First-principles data

Crystal & Space group & System & Theory & Remark & Calculated energy gap between occupied and unoccupied states [eV] \\
\hline
Mg2Si & Fm-3m & molybdenum at the magnesium position (MoMg), 1/16 substitution & AM05+SOC & doubtful: the moment doesn't fit the electron count, so bands are partly filled on this k-mesh & 0.000 \\